At the r2SCAN level, an H on metal at interstitial H (charge -1) in melt-quenched amorphous InGaZnO₄ (quench rate 3 K/ps) (remark: such values missed their lab check, which had only other elements; a learned potential made the glass; most sites include a lasting rearrangement of the glass; most sites probably have a lower form) shows a size of the quadrupole coupling C_Q of ²H (mean over the 5 sites where it's bonded to 1 In and 1 Zn) of 0.056 MHz, a size of the quadrupole coupling C_Q of ²H (mean over the 3 sites where it's bonded to 1 In and 2 Zn) of 0.034 MHz and a size of the quadrupole coupling C_Q of ²H (mean over the 4 sites where it's bonded to 2 Zn) of 0.046 MHz.

At the LAK + Boltzmann transport with a constant mean free path level, tetragonal Na₃Hg₂ intermetallic in P4₂/mnm (r2SCAN structure) (remark: the same calculation in r2SCAN missed its lab check; so anisotropic that a polycrystal's value can lie far from the mean) shows a Hall carrier concentration n_H at 295 K (from the magnitude of the mean R_H) of 1.96 ×10²² cm⁻³ and a μ_H/λ at 295 K (mean free path λ in nm) of 1.24 cm2/V·s.

According to r2SCAN+rVV10, the etch step (*Si)2(*SiH)SiF + HF(g) → (*Si)2SiF2 + *SiH2 (HF breaking the Si-Si dimer bond; doped with P; P in place of a subsurface Si, two bonds from the site) on (2×1) Si(100) with one hydrogen atom chemisorbed on each atom of the surface dimers (1.18 nm² cell) (remark: a state is metallic, and so sensitive to the k-mesh; for very heavy doping, and the dopant's effect is uncertain by about 0.1 eV) has a change in outward dipole moment per cell from the initial surface to the adsorbed products of 0.00 e Å.

According to PBEsol, a perfect crystal of hcp Ru (pulled normal to (10-12) at 0 K with the lateral lattice held and no shear, in its smallest cell, which allows no slip, tension positive) has a normal stress under 14.25% tensile strain of 42.6 GPa, a normal stress under 15% tensile strain of 42.2 GPa, a normal stress under 18% tensile strain of 40.5 GPa and a normal stress under 21% tensile strain of 39.8 GPa.

At the r2SCAN with half a core hole level, an O atom (neighbours Ga at 1.86 Å (which has 4 O), Zn at 1.93 Å (4 O), In at 2.28 Å (5 O), In at 2.63 Å (4 O); 2.73 Å from the defect) at an O vacancy (charge 0; the missing O was bonded to 2 In and 2 Zn; nearest metals In at 1.8 Å, In at 2.2 Å, Zn at 2.4 Å, Zn at 3.0 Å and Zn at 3.4 Å) in amorphous oxide with a metal composition of In:Ga:Zn = 1:1:4 (1 eV broadening, energy scale calibrated to ZnO's measured peak) (remark: such values missed their lab check; a learned potential made the glass; it may ionize in a larger cell) shows an O K-edge absorption onset at a cross section of 0.25 Mb of 531.30 eV, a spectral centroid E_c of the oxygen K-edge absorption in the range 528 to 548 eV of 538.01 eV, a photon energy of the 1st of 2 absorption maxima at the oxygen K edge of 536.6 eV and an energy of the 2nd of 2 maxima in the oxygen K-edge X-ray absorption spectrum of 543.5 eV.

According to r2SCAN, interstitial Cl in amorphous In-Zn oxide (In:Zn = 1:3) (charge -1, as a chloride ion, with Cl bonded to Zn at 2.26 Å, Zn at 2.62 Å, Zn at 2.79 Å, In at 2.83 Å) (remark: a learned potential made the glass) has a highest harmonic LVM wavenumber of the defect in a rigid host of 293 cm⁻¹ and a Bader charge on that Cl atom of -0.68 e.

At the r2SCAN+rVV10 level, free-standing HfO₂(111) (rhombohedral R3 parent phase, thickness of 5 cation layers) (indexed on a 5.1 × 5.1 × 5.1 Å cell, bare, faces named by its polarization as cut) (remark: not checked against measurements; the film left that phase as it relaxed, and what it became depends on the search; the k-mesh can miss a band edge) shows an ionisation energy of the positively polarised face of 5.02 eV, an ionization energy of the negative polar surface of 7.29 eV, an electron affinity of the positive polar surface of 2.14 eV, an EA of the negatively polarized surface of 4.40 eV and a computed electronic band gap (counting any surface states) of 2.89 eV.

At the HSE06-D3(BJ)//r2SCAN+rVV10 level, the reaction Zr(PMe3)* + 4 F* → ZrF4(PMe3)(g) at the added Zr atom (originally bonded to 6 F) on β-ZrF₄(100) with one extra ZrF₄ unit (1.54 nm² cell) (remark: not checked against measurements; a state may be metastable) shows an energy change on desorption of the etch product of 2.25 eV.

At the HSE06 (partly with r2SCAN force constants) + T-matrix and Boltzmann transport level, Ni on Si's site in 4H-SiC in P63mc (4H polytype, hexagonal (h) Si site, charge -1, 3 unpaired electrons, no free-carrier scattering, 1e20 defects/cm³, averaged over directions) (remark: the same calculation in r2SCAN missed its lab check on dopants that give free carriers; leaves out scattering by the defect's spin or reorientation; from a small supercell, whose images affect the defect strongly) shows a κ_L (300 K, defect mass perturbation only) of 291 W/(m·K).

According to PBEsol on HSE06 geometries, an O vacancy (charge +2; 4.0 Å into the amorphous SiO2 from the interface; nearest its centre are Si at 2.0 Å, O at 2.2 Å and O at 2.4 Å) in a stack of SiO₂ on a 4H-SiC(112̄0) substrate (remark: atoms' shifts narrowly missed their lab check; one small model of the interface) has a defect-induced initial-state O 1s core-level shift for one atom 3.6 Å from the defect center of 0.94 eV, a defect-induced initial-state Si 2p core-level shift for one atom 3.6 Å from the defect center of 1.46 eV, a defect-induced initial-state Si 2p binding-energy shift for one atom 3.7 Å from the defect center (lower-valued of 2 site types at that distance) of 0.73 eV and an initial-state Si 2p core-level shift (CLS) in binding energy due to the defect for a single atom at 3.7 Å from its centre (higher in value of 2 inequivalent sites there) of 1.48 eV.

At the optB88-vdW//rev-vdW-DF2 level, Zn(C₂H₅)₂ on Cl-precovered Rh(111) (6.0 Cl/nm²) (1.01 nm² cell) (remark: the same calculation in rev-vdW-DF2 missed its lab check on clean surfaces) shows an adsorption energy ΔE_ads (exothermic negative) of -0.93 eV.

According to optB88-vdW//r2SCAN+rVV10, butanoic acid adsorbed on amorphous SiO₂ with 4.1×10¹⁴ OH/cm² (1.45 nm² cell) (remark: not checked against measurements; one patch of a glass that a learned potential made; the slab has a lower form) has a non-dissociative adsorption energy (negative if bound) of -1.48 eV.

At the rev-vdW-DF2//r2SCAN+rVV10 level, the reaction Si* + F* + Al(CH3)3(g) → Si(CH3)* + AlF(CH3)2(g) at a top Si atom (originally bonded to 3 N and 1 F) on β-Si3N4(0001) with 6.0 F and 6.0 NH per nm² (1.50 nm² cell) (remark: not checked against measurements) shows a reaction energy of ligand uptake of -0.46 eV.

According to DD-PBE0 on HSE06 geometries, a C–vacancy defect pair (C_Al–V_O) in sapphire (Al₂O₃) (charge 0, spin 1/2, about C1 symmetry, nucleus: O with 1 C at 1.47 Å and 3 Al at 1.90 to 2.21 Å, 1.47 Å from the atom with the most spin) (remark: this charge is never the stable one) has an a_iso(¹⁷O) of -10.5 MHz, an A_dip(¹⁷O) (A∥ = A_iso + 2A_dip) of -8.99 MHz, a ¹⁷O quadrupolar coupling constant C_Q of -7.61 MHz and a spin-up minus spin-down electron count in the atom's Voronoi cell of 0.046 electrons.

According to r2SCAN+rVV10//rev-vdW-DF2, the surface reaction CH₃CHO_ads → CH₃CO_ads + H_ads on single-crystal Ir(211) (remark: not checked against measurements) has a reaction energy E_rxn, non-interacting separate adsorbates of -0.93 eV.

According to LAK, the Y-for-Hf substitution in a metal-insulator-metal structure (TiN(111) electrodes, orthorhombic Hf₀.₅Zr₀.₅O₂, 5.6 excess O per nm²) (2.9 Å from the electrode's outer plane at interface 1, at a site bonded to 7 O, 6.3×10¹³ per cm²) (remark: one site in one model; not checked against measurements) has a formation energy at the electrode's Fermi level (against hcp Y and hcp Hf) of -1.61 eV.

According to r2SCAN ΔSCF, Ga on the N site in hexagonal GaN (charge -2, atom: N with 4 Ga at 1.90 to 1.99 Å, 3.3 Å from the defect) (remark: such values missed their lab check) has a N 1s BE shift vs. pristine crystal of -1.08 eV, an initial-state term of ΔE_B(N 1s) (defective minus perfect crystal) of -0.98 eV and a screening contribution to the N 1s binding-energy shift with respect to the pristine crystal of -0.10 eV.

According to CCSD(T)//ωB97X-D3(BJ), the gas-phase DEA channel Zr(OH)₃ + e⁻ → Zr(OH)₂ + OH⁻ (remark: not checked against measurements; a ground state's spin is unsure) has a thermodynamic energy threshold E_thr at 0 K of 4.01 eV.

According to r2SCAN, Cl at the Σ9 (114)[1-10] symmetric tilt grain boundary in bcc Mo (interstitial, 4.75 solute atoms per nm²) (remark: the solute changed the boundary's structure) has a nearest-neighbor Cl-Mo distance (shortest) of 2.32 angstrom, a Q_Bader of solute Cl of -0.90 e and a Δδ_n (normal expansion, relative to clean GB) of 0.63 angstrom.

At the HSE06 level, S substituting for O in cubic Sc₂O₃ in Ia3̄ (remark: the host's gap may be too narrow) shows a (4+/2+) CTL above the VBM of 1.58 eV, a (4+/2+) CTL below the CBM of 4.13 eV, a (2+/0) CTL above the VBM of 2.04 eV and a (2+/0) CTL below the CBM of 3.68 eV.

According to transition-state theory with Eckart tunneling on PBE0-D3(BJ)//ωB97X-D3(BJ) (ωB97X-V for some structures), the ligand-exchange pathway from WCl₆ + BH₃ to WHCl₅ + BH₂Cl in the gas phase (remark: not checked against measurements; one step's saddle wasn't found in DFT) has a log₁₀[k_∞(100 °C)/(cm³ molec⁻¹ s⁻¹)] of -14.1, a log₁₀[k_∞(200 °C)/(cm³ molec⁻¹ s⁻¹)] of -13.7, a log₁₀[k_∞(300 °C)/(cm³ molec⁻¹ s⁻¹)] of -13.3 and a log₁₀[k_∞(400 °C)/(cm³ molec⁻¹ s⁻¹)] of -13.1.

According to LDA, perovskite CaZrO3 (stress-free, space group Pnma, pseudocubic axes a ≤ b ≤ c) (remark: the same calculation in PBEsol on the r2SCAN+rVV10 structure missed its lab check) has an ε_∞ along a of 4.63, an ε_∞ along b of 4.72 and an optical-frequency dielectric constant for E ∥ c of 4.72.

According to RPBE//rev-vdW-DF2, Al(CH₃)₃F(a) → Al(CH₃)₂F(a) + CH₃(a), IrAl(110), Al/Ir termination (remark: no saddle was found on the path) has a top of the proposed energy profile, referenced to the adsorbed reactant of 0.03 eV.

According to LAK on r2SCAN geometries, an O atom (bonded to 2 In and 2 Zn; 2.98 Å from the defect) at an O vacancy holding two H (charge 0; as two H on metals; the missing O was bonded to 1 In and 3 Zn; nearest metals Zn at 1.8 Å, In at 2.1 Å, Zn at 2.1 Å, Zn at 2.6 Å and Zn at 3.5 Å) in amorphous oxide with a metal composition of In:Ga:Zn = 1:1:2 (remark: such values missed their lab check; a learned potential made the glass) has an electric quadrupole coupling constant C_Q of the O-17 nucleus of -3.01 MHz.

According to optB88-vdW//rev-vdW-DF2, the dehydrogenation of Hacac* to acac* and H* over Cu(111) (Hacac: acetylacetone (enol), acac: acetylacetonate) (remark: not checked against measurements) has a reaction energy E_rxn, non-interacting separate adsorbates of 0.10 eV.

According to HSE06, Gd substituting for Mo in molybdenite (MoS₂) in P6₃/mmc (remark: not converged with the cell's size; not checked against measurements; 4f levels left out) has a (-/2-) CTL above the VBM of 0.86 eV and a (-/2-) CTL below the CBM of 0.59 eV.

According to r2SCAN, an O atom (bonded to 4 In at 2.08 to 2.54 Å) in amorphous In2O3 (defect-free, quenched sample 1) (remark: such values missed their lab check; a learned potential made the glass) has an electric quadrupole coupling constant C_Q of the O-17 nucleus of -2.78 MHz and a quadrupolar asymmetry parameter η_Q of 0.59.

According to PBE0-D3(BJ)//ωB97X-D3(BJ), the loss of Br⁻ from LuBr₂ on gas-phase electron attachment to leave neutral LuBr (remark: not checked against measurements) has a thermodynamic energy threshold E_thr at 0 K of 0.68 eV.

At the r2SCAN+rVV10 level, the P21/c monoclinic phase of HfO₂ with Sc dopants at 6.25% of cation sites and charge-neutralizing O vacancies at 1.56% of sites (clamped to the polar phase's (001) plane at +2% biaxial strain, in its own lowest orientation, one quasi-random Hf30Sc2O63 cell) shows a mass density of 9.733 g/cm^3 and an effective phonon frequency of the polar modes of 346 cm⁻¹.

At the r2SCAN with semicore states level, a Ga atom (bonded to 4 O at 1.80 to 1.94 Å) in gallium zinc oxide (amorphous, 2 Ga per 1 Zn) (defect-free, quenched sample 2) (remark: such values missed their lab check; a learned potential made the glass) shows a nuclear quadrupole coupling constant C_Q of ⁷¹Ga of -30.0 MHz.

At the B3LYP-D4/C-PCM level, the first intermediate in the aqueous cleavage of the Ti-O bond of Ti(OH)2F-OTi(OH)3 (a cluster model of TiO2) by F⁻ (3 further explicit waters, etchant at 1 mol/L, a path on which the metal first binds the new group; at this point: with the bond whole and a new group other than water on the metal) shows an interatomic distance r(Ti-O) for the bond to the departing group of 1.907 angstrom.

According to PBEsol, B in an interstitial site at the commensurate RuAl(110)/TiN(111) interface with N termination on the TiN side (one solute atom per 1.64 nm², matched at 13:21 surface cells, rotated by 11.3°, TiN strained by 1.7% and -1.2%) (remark: the same calculation in r2SCAN missed its lab check; an idealized interface, with no sites tried inside the TiN) has a change in Griffith work of interfacial separation per solute atom (Rice-Wang, negative if embrittling), solute on the TiN fracture surface of -2.12 eV.